Computed values

Task: estimate the MACE-MPA-0 (machine-learned potential) result for Co2Sn3 (P-4c2, #116) ((001) plane strained biaxially by +1%).
Answer: cell volume per atom 18.2 Å^3/atom

Q: What does PET-OMAD-S (machine-learned potential) give for YFeGa (P4/nmm, #129) ((110) plane strained biaxially by -1%)?
A: The cell volume per atom is 18.0 Å^3/atom.

Task: estimate the MACE-MPA-0 (machine-learned potential) result for Mg4Sn2S3Se3 (Cm, #8).
Answer: cell volume per atom 22.2 Å^3/atom

Q: What does MEAM (force field) give for Mn4Fe (I4/m, #87) (remark: doubtful: it relaxed to a cell whose proportions differ from the given one's by over 8%)?
A: The cell volume per atom is 12.3 Å^3/atom.

Task: estimate the PET-OMAD-S (machine-learned potential) result for ScInS2 (R3m, #160).
Answer: cell volume per atom 21.5 Å^3/atom

Q: What does rVV10 give for C4N5O3 (P-1, #2) (at 4.5 GPa)?
A: The cell volume per atom is 10.0 Å^3/atom.

Task: estimate the GGA-PBEsol result for Sn2Si5 (R3m, #160).
Answer: cell volume per atom 23.8 Å^3/atom

Task: estimate the LDA result for WReS2Te2 (Cm, #8) (at 4 GPa).
Answer: cell volume per atom 19.5 Å^3/atom

Q: What does EAM (force field) give for Ni2Cu3Pt3Al2 (Pm, #6) (remark: doubtful: it relaxed to a cell whose proportions differ from the given one's by over 8%)?
A: The cell volume per atom is 12.9 Å^3/atom.

Q: What does GGA-PBEsol give for Mg2Lu2Pt3 (R-3m)?
A: The cell volume per atom is 19.6 Å^3/atom.

Q: What does r²SCAN give for BaSrMgLaTe4 (P2/m)?
A: The cell volume per atom is 35.1 Å^3/atom.

Q: What does SevenNet-0 (machine-learned potential) give for Hf4BN3 (Pm-3m, #221)?
A: The cell volume per atom is 12.2 Å^3/atom.